DFT results

| Compound | System | Theory | Remark | Result | observed |
|---|---|---|---|---|---|
| Ca0.5Pb0.5ZrO3/SrSnO3 on LaScO3(001) | - | a dielectric-dependent hybrid + SOC | - | barrier height for holes going from Ca0.5Pb0.5ZrO3 to SrSnO3 1.64 eV; calculated band gap Eg of Ca0.5Pb0.5ZrO3 4.33 eV; calculated band gap Eg of SrSnO3 4.25 eV | - |
| Os contact on Ge(001) | - | r2SCAN with HSE06 band edges | - | electron Schottky barrier 0.592 eV; hole Schottky barrier 0.0606 eV | Os on Ge: Schottky barrier for electrons 0.4 eV (300 K, n-type) |
| CdxZn1−xO (x = 0.125)/ZnO heterojunction (substrate: Cd0.1875Zn0.8125O(0001)) | - | HSE06 + SOC | - | barrier height for electrons going from Cd0.125Zn0.875O to ZnO 0.254 eV; calculated band gap Eg of Cd0.125Zn0.875O 2.15 eV; calculated band gap Eg of ZnO 2.47 eV | - |
| Mg2Sn(111) grown on trigonal SiO2(10-10), coincidence cell 2 | - | r2SCAN+rVV10 | - | shortest nearest-neighbor distance across the interface 1.89 Å | - |
| P-31m InSiTe3(0001) on P63mc CdBr2(0001) [4H polytype] | - | r2SCAN+rVV10 with HSE06 band edges | - | barrier height for holes going from InSiTe3 to CdBr2 2.52 eV; barrier height for electrons going from CdBr2 to InSiTe3 -0.495 eV | - |
| SrN6(001)/TlCl(110) heterostructure | - | r2SCAN+rVV10 with HSE06 band edges | - | barrier height for holes going from SrN6 to TlCl -0.919 eV; barrier height for electrons going from TlCl to SrN6 1.73 eV | - |
| Tb contact on BP(001) | - | r2SCAN with HSE06 band edges | this method failed a lab check: a barrier's change between two contacts on one III–V crystal; this method failed a lab check: a barrier's change between two nitrides or other such compounds on Si or Ge; 4f levels left out | electron Schottky barrier 1.04 eV; hole Schottky barrier 0.908 eV | - |
| Al(100)/TiP2S6(100) interface | - | r2SCAN+rVV10 with HSE06 band edges | this method failed a lab check: a barrier's change between two metals on one substrate | electron Schottky barrier 0.517 eV; hole Schottky barrier 1.81 eV | - |
| L10 CuAu | (101) facet | DFT (r2SCAN) | - | surface energy per unit area 1.1 J m-2 | - |
| Sr3SiO(100)/GaAs(110) heterostructure | - | r2SCAN+rVV10 with HSE06 band edges | - | barrier height for holes going from Sr3SiO to GaAs 1.12 eV; barrier height for electrons going from GaAs to Sr3SiO 0.498 eV | - |
| LaB6(111) grown on TiN(100) | - | r2SCAN+rVV10 | - | work of interfacial separation 1.13 J m-2; shortest nearest-neighbor distance across the interface 1.62 Å; Φ(LaB6) − Φ(TiN) 1.05 eV | - |
| GaP(100)/PdSe(001) heterostructure | - | r2SCAN+rVV10 with HSE06 band edges | - | barrier height for holes going from GaP to PdSe 0.0821 eV; barrier height for electrons going from PdSe to GaP 1.39 eV | - |
| Pt(001)–TeO2(100) interface | - | r2SCAN+rVV10 | this method failed a lab check: a work of adhesion's change between two substrates | work of separation (WoS) 0.910 J m-2; work of adhesion (lesser of the work of separation and twice the metal surface energy) 0.915 J m-2; angle of contact 129 degrees | - |
| SrHfO3(001) grown on ZnAl2O4(110) | - | r2SCAN+rVV10 | - | work of interfacial separation 3.02 J m-2; shortest nearest-neighbor distance across the interface 1.81 Å; interface dipole -1.21 eV | - |
| Y2C(0001)/AlN(0001)A interface | - | r2SCAN+rVV10 with HSE06 band edges | this method failed a lab check: a barrier's change between two metals on one substrate | electron Schottky barrier 2.54 eV; hole Schottky barrier 3.10 eV | - |
| BaWO4(112) grown on Cu2ZnSnS4(001), coincidence cell 3 | - | r2SCAN+rVV10 | - | work of interfacial separation 0.778 J m-2; shortest nearest-neighbor distance across the interface 2.05 Å; interface dipole -0.881 eV | - |